At the r²SCAN+rVV10 level, a freestanding (0001)-oriented film of wurtzite ZnO (P63mc, 7 cation layers thick) (2×2 cell, with 2 × (OH⁻ added on the positive face and H⁺ added on the negative face), doped with 1 In for Zn and 1 N for O per 36 Å² cell, dopants in the outermost cation layer at the polarization's negative face) (remark: not checked against measurements) shows a shortest In–N distance of 2.05 Å and an average bond vector change in regions remote from the dopants of 0.00 Å.
At the PBEsol on HSE06 geometries level, an N vacancy with added H (charge 0; 0.3 Å into the amorphous Si3N4 from the interface; nearest its centre are H at 0.0 Å, Si at 1.5 Å and Si at 2.4 Å) in a stack of Si3N4 on Si(001) (remark: atoms' shifts narrowly missed their lab check; one small model of the interface; atoms move off their sites) shows a defect-induced Si 2p BE shift in the initial-state approximation (one atom, 3.5 Å from the defect center) of 0.05 eV, a defect-induced Si 2p BE shift in the initial-state approximation (one atom, 3.6 Å from the defect center) of 0.01 eV and a defect-induced N 1s BE shift in the initial-state approximation (one atom, 3.6 Å from the defect center) of 0.18 eV.
At the DFT-r2SCAN level, interstitial F in Aurivillius-phase SrBi2Ta2O9 (Cmc21) (remark: the spin is unsure; a lower state may be missing; the guest may have taken a host atom's site) shows a number of unpaired electrons in the +4 charge state of 1, a number of unpaired electrons in the +3 charge state of 0.0, a number of unpaired electrons in the +1 charge state of 0.0 and a local magnetic moment on the F atom in charge state +4, within its PAW sphere of 0.00 Bohr magnetons.
At the DFT-PBEsol level, the band of the bend of OH bonded to Si (2 modes per cell) at the reacting site before the step O-H* + MoO2Cl2 → O-MoO2Cl* + HCl on Si(100)-2×1 saturated with one OH and one H per dimer (OH groups aligned on one side of the row) (1.2 nm² cell) (remark: not checked against measurements) shows an IR band intensity per simulation cell (electric field along the surface normal) of 25 km/mol.
At the r²SCAN on HSE06 geometries level, Y on Al's site next to interstitial H in wurtzite AlN (P63mc) (charge 0, spin 1/2, about Cs symmetry, nucleus: Y with 1 H at 2.15 Å and 5 N at 2.16 to 2.90 Å, part of the defect, 2.15 Å from the atom with the most spin) (remark: this charge is never the stable one) shows a net unpaired spin inside the atomic Voronoi polyhedron of 0.018 electrons.
According to PBEsol ΔSCF on r²SCAN+rVV10 geometries, a Cl atom (bonded to Hf of the surface) of intact adsorbed SiMe2Cl2 on monoclinic HfO2(-111) hydroxylated to 2.3 bridged and 2.3 terminal OH groups/nm² (coverage 0.76 per nm²) (remark: its lab check passed, but had no case like this; partly dissociated, with a bond stretched by over 18%; at best metastable, as a reacted form is lower) has a Cl 2p3/2 binding energy (referenced to the vacuum level of the adsorbate-free surface, calibrated to one measured line) of 203.21 eV.
At the r²SCAN on r²SCAN+rVV10 geometries level, a surface Ti atom (bonded to 5 N, and to C of the adsorbate; 0.1 Å below the adsorbate-free surface's top heavy atom) beside the adsorbed product of the step CCTBA → CO* + C11H10Co2O5* (CCTBA dissociates at its Co-C bond) on clean TiN(100) slab (coverage 0.86 per nm²) (remark: the product may have lower forms) shows a Bader charge on Ti in the ground state of 1.81 e and a Q_Bader of Ti (final state, incl. core-hole charge) of 1.45 e.
According to ωB97M-V/SMD//B3LYP-D4, the second transition state in the aqueous oxidation of the Si-Ge bond of Si(GeH3)2(OH)-GeH3 (a cluster model of SiGe) by peracetic acid with HF (3 further explicit waters, etchant at 1 mol/L, its parts already together, multistep oxidation; at this point: Ge-O forms, Si-Ge breaks, O-O breaks and 2 H transfers) has a Wiberg bond index of the Si–Ge bond to the leaving group of 0.76, an IAO atomic charge at the Si centre of 0.86 e and an intrinsic atomic orbital (IAO) charge of the departing germanium of 0.17 e.
At the DFT-r2SCAN level, the 36 Ga atoms in amorphous phase of In-Ga-Zn-O with 1:2:1 cation stoichiometry (defect-free, quenched sample 5) (remark: not checked against measurements; a learned potential made the glass) shows a site-averaged Ga 1s binding energy shift ΔEB neglecting final-state effects for the 27 atoms with a first coordination shell of 4 O, relative to the overall Ga average of 0.06 eV and a site-averaged Ga 1s binding energy shift ΔEB neglecting final-state effects for the 9 atoms with a first coordination shell of 5 O, relative to the overall Ga average of -0.18 eV.
At the r²SCAN+rVV10//rev-vdW-DF2 level, AlH3(N(CH3)3) adsorbed on Al/Sc-terminated Al3Sc(111) precovered with 2.5 acac per nm² (2.03 nm² cell, acac: acetylacetonate) (remark: the same calculation in rev-vdW-DF2 missed its lab check on clean surfaces; it may split as it lands) shows an adsorption energy E_ads (negative = bound) of -0.89 eV.
According to DFT-r2SCAN, a pair made of interstitial O and Si on the Y site in cubic Y2O3 (No. 206) (charge -1, C1 symmetry, local vibrational mode: the 3rd highest of 5 found about its light atoms, mainly a stretch of O-Si) has a proportion of the vibrational mode's kinetic energy carried by an O neighbour 1.65 Å away from the Si of the defect (greater share of 2 such neighbours) of 0.44, a KE(defect Si)/KE(mode) of 0.40, a fraction of the mode's kinetic energy on an O atom 1.65 Å from the defect's Si (smaller fraction of 2 such atoms) of 0.12 and a vibration angle of the defect's Si atom from a ⟨110⟩ direction of 14 deg.
According to DFT-r2SCAN, a pair made of H at an interstitial site and F on the O site in alpha-quartz GeO2 (charge 0, C1 symmetry) has a bond length r(H–Ge) in the defect centre of 1.488 Å, a bond length r(F–Ge) in the defect centre of 1.739 Å and a total spin magnetic moment of 0 Bohr magnetons.
At the rev-vdW-DF2//r²SCAN+rVV10 level, the reaction Zr* + 4 F* + 2 Htfac(g) → Zr vacancy + ZrF2(tfac)2(g) + 2 HF(g) (tfac = trifluoroacetylacetonate) at a top Zr atom (originally bonded to 6 F) on (100)-oriented β-ZrF4 surface (1.54 nm² cell) (remark: r2SCAN+rVV10 missed its lab check on which materials etch) shows an overall reaction energy, normalised to the number of atoms removed of 2.36 eV.
At the rev-vdW-DF2 level, the conversion of adsorbed Ir(CH2CHCH2)3 and adsorbed oxygen into adsorbed Ir(CH2CHCH2)2(CH2CHCH) and adsorbed OH on Ir(100) (remark: this method missed its lab check; a lower path, on which other bonds change too, may exist) shows an ETS − EIS, with the reactants adsorbed separately as the initial state of 0.33 eV.
According to BEEF-vdW on rev-vdW-DF2 geometries, an ordered monolayer of the thiol C12H23F3S (R-SH → RS* + H*, R = 12,12,12-trifluorododecyl, H* on a surface anion) on unmodified GaN (10-10) surface (2.43 molecules per nm², 2 per cell) (remark: not checked against measurements) has a reaction energy per molecule relative to the uncoated surface and gas-phase molecules (negative = favorable) of -3.29 eV.
At the r²SCAN with half a core hole level, an O atom (neighbours Ga at 1.92 Å (which has 4 O), Zn at 1.94 Å (4 O), Ga at 1.98 Å (5 O), In at 2.63 Å (5 O); 3.35 Å from the defect) at an O vacancy (charge 0; the missing O was bonded to 2 In and 1 Ga; nearest metals Ga at 1.4 Å, In at 1.8 Å, In at 2.3 Å, Zn at 2.7 Å and Zn at 3.4 Å) in amorphous phase of In-Ga-Zn-O with 4:2:3 cation stoichiometry (remark: such values missed their lab check; a learned potential made the glass) shows an O K-edge XANES onset shift (same atom, with defect minus without) of -0.34 eV and an O K-edge XAS centroid shift vs. the same atom in the defect-free structure of 0.16 eV.